First-principles data

* FeSb (iron monoantimonide) in #63: DFT (r2SCAN) formation enthalpy 0.09 eV atom⁻¹ [experiment: FeSb (P63/mmc): formation enthalpy -0.052 eV/atom]
* GaSb with 45% GaAs, doped with 10^17.8 cm⁻³ Zn, grown at 450 °C with anion share 0.5 and 10^−1 bar of hydrogen, annealed at 450 °C: HSE (33% exact exchange) defect energies in mass action (remark: in holes, at the solubility limit) log₁₀(doping limit/cm⁻³) 19.87
* RuNiP in #216: DFT (r2SCAN) mass per unit volume 8.29 g/cm3, ΔE vs. competing phases -76 meV/atom, cohesive energy Ec 5.37 eV atom⁻¹, total density of states (TDOS) at EF 0.42 per eV per atom
* U2PbO7 in #166: DFT (r2SCAN) mass per unit volume 9.74 g/cm3, ΔE vs. competing phases 44 meV/atom, cohesive energy Ec 6.22 eV atom⁻¹
* PtK in #63: DFT-PBE mass per unit volume 5.97 g/cm3, ΔE vs. competing phases 104 meV/atom, cohesive energy Ec 3.24 eV atom⁻¹, total density of states (TDOS) at EF 0.66 per eV per atom
* aminoborane Me2N–B(Me)OCH2CF3 at T = 375 °C: B3LYP-D3(BJ) saddle energies with OrbMol vibrations in transition-state theory base-10 logarithm of the selectivity for oxide 3.51
* Na2PbF6 in P42/mnm: hybrid DFT (HSE06) calculated band gap 5.68 eV
* BeIrBa in #129: r²SCAN+rVV10 mass per unit volume 8.62 g/cm3, ΔE vs. competing phases 232 meV/atom, cohesive energy Ec 4.74 eV atom⁻¹, total density of states (TDOS) at EF 0.42 per eV per atom
* GaAs, doped with 10^17.55 cm⁻³ Mg, grown at 700 °C with anion share 0.45: VASP (PBEsol with hybrid band edges) log₁₀ of the valence-band hole concentration in cm⁻³ 17.51, acceptor depth 0.0203 eV, log10(compensating charge concentration [cm^-3]) 13.16, solute supersaturation Δμ -0.285 eV
* ZnInGaO4 in R3m: DFT (r2SCAN) elastic shear modulus 63 GPa, Young's modulus of elasticity 170 GPa
* InCsS3 in #14: r²SCAN+rVV10 net spin moment 0.00 Bohr magnetons per atom
* TlAs4O6Br in #191: vdW-DF3-opt2 formation enthalpy -1.22 eV atom⁻¹
* BaAuGe3 in I4mm, (100) surface: r²SCAN+rVV10 work function Φ 3.68 eV
* takedaite (tricalcium borate): DD-r²SCANH calculated band gap 8.60 eV
* ordered Ba0.5Sr0.5Cu in #186: r²SCAN+rVV10 mass per unit volume 4.49 g/cm3, ΔE vs. competing phases 3 meV/atom, cohesive energy Ec 3.14 eV atom⁻¹, total density of states (TDOS) at EF 0.46 per eV per atom
* NiGeSb in #166: DFT (r2SCAN) formation enthalpy -0.09 eV atom⁻¹
* WAlB (tungsten aluminium boride) in #63, (150) face: DFT (r2SCAN) γ_surf 2.20 J/m²
* CuSr2LiO4 in #139: DFT (r2SCAN) formation enthalpy -2.16 eV atom⁻¹
* GaCoLaGe2 in #107: DFT (r2SCAN) formation enthalpy -0.57 eV atom⁻¹
* InScO3 in #161: DFT (r2SCAN) atomic volume 12.2 A^3/atom
* MoP2 (molybdenum diphosphide) in #36: DFT (r2SCAN) mass per unit volume 5.92 g/cm3, ΔE vs. competing phases -23 meV/atom, total density of states (TDOS) at EF 0.17 per eV per atom
* (110)-oriented RuScLiGe surface in #216: DFT (r2SCAN) work function Φ 2.90 eV
* Tl5TeI3 in #1: r²SCAN+rVV10 net spin moment 0.00 Bohr magnetons per atom
* In4Ir4Sc in #166: DFT (r2SCAN) calculated band gap 0.00 eV